First-principles data

Formula, Space group, Method, Result
BaRhIn3, Pnma, DFT (r2SCAN), average partial charge on barium by Bader partitioning 1.14 e; average partial charge on rhodium by Bader partitioning -1.03 e; average partial charge on indium by Bader partitioning -0.04 e
monoclinic Sr₂Cu₃Ga₂, C2/m, DFT (r2SCAN), average partial charge on strontium by Bader partitioning 1.28 e; average partial charge on copper by Bader partitioning -0.51 e; average partial charge on gallium by Bader partitioning -0.51 e
orthorhombic NaMgPO₄, Pnma, DFT (r2SCAN), average partial charge on sodium by Bader partitioning 0.88 e; average partial charge on magnesium by Bader partitioning 1.78 e; average partial charge on phosphorus by Bader partitioning 3.87 e; average partial charge on oxygen by Bader partitioning -1.63 e
triclinic RbKSnSe₂S, P1̄, r²SCAN+rVV10, average partial charge on rubidium by Bader partitioning 0.82 e; average partial charge on potassium by Bader partitioning 0.82 e; average partial charge on tin by Bader partitioning 1.34 e; average partial charge on selenium by Bader partitioning -0.94 e; average partial charge on sulfur by Bader partitioning -1.11 e
monoclinic AgPO₂F₂, C2/c, DFT (r2SCAN), average partial charge on silver by Bader partitioning 0.75 e; average partial charge on phosphorus by Bader partitioning 3.90 e; average partial charge on oxygen by Bader partitioning -1.50 e; average partial charge on fluorine by Bader partitioning -0.83 e
orthorhombic CuAsTe₂, Pnma, r²SCAN+rVV10, average partial charge on copper by Bader partitioning 0.19 e; average partial charge on arsenic by Bader partitioning 0.13 e; average partial charge on tellurium by Bader partitioning -0.16 e
rhombohedral WCo, R3̄m, DFT (r2SCAN), average partial charge on tungsten by Bader partitioning 0.36 e; average partial charge on cobalt by Bader partitioning -0.36 e
orthorhombic Ti₄NbB₆, Cmmm, DFT (r2SCAN), average partial charge on titanium by Bader partitioning 1.31 e; average partial charge on niobium by Bader partitioning 1.45 e; average partial charge on boron by Bader partitioning -1.12 e
stishovite (SiO2), P42/mnm, DFT (r2SCAN), average partial charge on silicon by Bader partitioning 3.35 e; average partial charge on oxygen by Bader partitioning -1.67 e
WCo5Al4, P4/mmm, DFT (r2SCAN), average partial charge on tungsten by Bader partitioning 0.42 e; average partial charge on cobalt by Bader partitioning -1.69 e; average partial charge on aluminum by Bader partitioning 2.00 e
rhombohedral Cs₂Rb₃CuSb₂, R3̄m, r²SCAN+rVV10, average partial charge on cesium by Bader partitioning 0.66 e; average partial charge on rubidium by Bader partitioning 0.70 e; average partial charge on copper by Bader partitioning -0.32 e; average partial charge on antimony by Bader partitioning -1.55 e
Na4AuSn, Fmmm, DFT (r2SCAN), average partial charge on sodium by Bader partitioning 0.76 e; average partial charge on gold by Bader partitioning -1.17 e; average partial charge on tin by Bader partitioning -1.86 e
monoclinic Rh₄Pt₃Sn, C2/m, DFT (r2SCAN), average partial charge on rhodium by Bader partitioning -0.01 e; average partial charge on platinum by Bader partitioning -0.32 e; average partial charge on tin by Bader partitioning 1.01 e
monoclinic RbAuSeS₂, C2/c, r²SCAN+rVV10, average partial charge on rubidium by Bader partitioning 0.83 e; average partial charge on gold by Bader partitioning 0.07 e; average partial charge on selenium by Bader partitioning 0.06 e; average partial charge on sulfur by Bader partitioning -0.48 e
monoclinic Y₆Bi₃SbSe₂, C2/m, r²SCAN+rVV10, average partial charge on yttrium by Bader partitioning 1.71 e; average partial charge on bismuth by Bader partitioning -1.74 e; average partial charge on antimony by Bader partitioning -1.88 e; average partial charge on selenium by Bader partitioning -1.58 e
monoclinic RhAuAl₂, Cm, DFT (r2SCAN), average partial charge on rhodium by Bader partitioning -1.93 e; average partial charge on gold by Bader partitioning -1.92 e; average partial charge on aluminum by Bader partitioning 1.92 e
tetragonal La₄RhIn₃, P4/mmm, DFT (r2SCAN), average partial charge on lanthanum by Bader partitioning 1.19 e; average partial charge on rhodium by Bader partitioning -1.54 e; average partial charge on indium by Bader partitioning -1.08 e
monoclinic Ba₃Ag₂In₄, C2/m, DFT (r2SCAN), average partial charge on barium by Bader partitioning 1.19 e; average partial charge on silver by Bader partitioning -0.73 e; average partial charge on indium by Bader partitioning -0.53 e
monoclinic AgTi₆S₁₂, C2/m, DFT (r2SCAN), average partial charge on silver by Bader partitioning 0.58 e; average partial charge on titanium by Bader partitioning 1.84 e; average partial charge on sulfur by Bader partitioning -0.97 e
triclinic Ba₈Sr₂In, P1̄, DFT (r2SCAN), average partial charge on barium by Bader partitioning 0.39 e; average partial charge on strontium by Bader partitioning -0.39 e; average partial charge on indium by Bader partitioning -2.34 e
tetragonal SrMnSbF, P4/nmm, DFT (r2SCAN), average partial charge on strontium by Bader partitioning 1.61 e; average partial charge on manganese by Bader partitioning 0.65 e; average partial charge on antimony by Bader partitioning -1.38 e; average partial charge on fluorine by Bader partitioning -0.88 e
tetragonal Hf₅Mn₄Rh, P4/mmm, DFT (r2SCAN), average partial charge on hafnium by Bader partitioning 1.14 e; average partial charge on manganese by Bader partitioning -1.04 e; average partial charge on rhodium by Bader partitioning -1.57 e
KW2O5(AsO4), P212121, DFT (r2SCAN), average partial charge on potassium by Bader partitioning 0.91 e; average partial charge on tungsten by Bader partitioning 3.15 e; average partial charge on arsenic by Bader partitioning 2.88 e; average partial charge on oxygen by Bader partitioning -1.12 e
KInI2, P4/mmm, r²SCAN+rVV10, average partial charge on potassium by Bader partitioning 0.82 e; average partial charge on indium by Bader partitioning 0.62 e; average partial charge on iodine by Bader partitioning -0.72 e